First-principles data

When the L21 TiFe₂Sn(110) surface (film thickness 6.3 Å) is calculated with GGA-PBE (remark: doubtful), the calculated band gap is 0.0 eV.
When rhombohedral Hf₂Zr₂N₃ (space group R3m) is calculated with GGA-PBE (remark: doubtful), the density of states within about 0.4 eV of the Fermi level is 0.427 states/eV per atom.
We ran PBE+D3(BJ) on a neutral missing cadmium atom (V_{Cd}) in trigonal H₂CdO₂ (space group P3̄m1) (vs. pure elements, 30 atoms/cell) and found that its formation energy is 5.4 eV.
We ran GGA-PBEsol on the tetragonal NbZrCN(110) surface (space group P4/mmm) (film thickness 4.5 Å) and found that its surface energy is 1.7 J/m².